Calculated properties

[vdW-DF-C09] ordered Hf0.75Zr0.25S2 (space group C2/m): calculated VBM–CBM gap = 0.68 eV
[vdW-DF-cx] tetragonal perovskite monostrontium ruthenate (space group I4/mcm): density of states within about 0.2 eV of the Fermi energy = 0.585 states/eV per atom, spin polarisation of the electronic states near the Fermi level = -18.52 %, largest on-site spin moment = 1.056 Bohr magnetons; vs measured: SrRuO3 (perovskite, Pnma): ordered moment 1.4 μB (for Ru, neutron diffraction)
[PET-OMat-S (machine-learned potential)] WRuCN (space group P-6m2): volume per atom = 10.3 Å³ per atom
[SevenNet-0 (machine-learned potential)] Pb2ZrTiO6 (space group Pmm2), +4.5% biaxial strain in the (001) plane: volume per atom = 14.5 Å³ per atom
[PET-MAD-S 1.6 (machine-learned potential)] Na6Cl5I (space group Cmmm), ε_biax = +0.5% in the (001) plane: volume per atom = 24.3 Å³ per atom
[PBEsol] half-Heusler BiNiY (space group F-43m), ε_biax = -1.5% in the (001) plane (remark: without LO-TO splitting): ω_max(Γ) = 195 cm^-1
[PBE+U] Cu2OSe (space group P-6m2): density of states within about 0.2 eV of the Fermi energy = 0.693 states/eV per atom, average Fermi velocity = 2.850 10⁵ m/s
[r2SCAN] Ga2InSc3N6 (space group P3m1), -3.6% (0001) biaxial strain, out-of-plane dimension fixed (remark: doubtful: two programs disagree under PBEsol): strain energy = 53.00 meV atom⁻¹